Computed values

GaPdBa (P2_13), (001) slab, thickness t = 10.2 Å by r2SCAN+SOC -> calculated bandgap 0.0 eV
Fe2Sr2OSe2F2 (I4/mmm), (100) slab, thickness t = 6.0 Å by PBEsol -> calculated bandgap 0.0 eV
CdMg3Se4 (P-43m) by r²SCAN -> calculated bandgap 2.6 eV
RhTi7 (Immm), (100) slab, thickness t = 4.6 Å by PBEsol+DMFT -> calculated bandgap 0.0 eV
GaIn2La3 (P-3m1), (10-10) slab, thickness t = 9.4 Å by HSE06 -> calculated bandgap 0.0 eV
Al2InNP2 (I-4m2), (100) slab, thickness t = 5.6 Å by HISS -> calculated bandgap 0.9 eV
Cd2CaSrP3 (Cm) by B1WC -> calculated bandgap 1.2 eV
In3PtPd2U3 (P-6) by HSE12 -> calculated bandgap 0.0 eV
Al3Fe4Mn (P4/mmm), (110) slab, thickness t = 6.0 Å by HSE06 -> calculated bandgap 0.0 eV
Ti2VSi3 (Amm2), (010) surface, 7.5 Å film by LDA -> calculated bandgap 0.0 eV
Ta2Ge (I4/mcm), (101) slab, thickness t = 6.0 Å by HSE06 -> calculated bandgap 0.0 eV; vs measured: bulk Ta2Ge (phase not stated): band gap 0 eV (a metal, no gap)
AuAl (I4/mcm), (110) surface, 12.3 Å film by HSE03+SOC -> calculated bandgap 0.0 eV; vs measured: bulk AuAl (phase not stated): band gap 0 eV (metallic, no gap)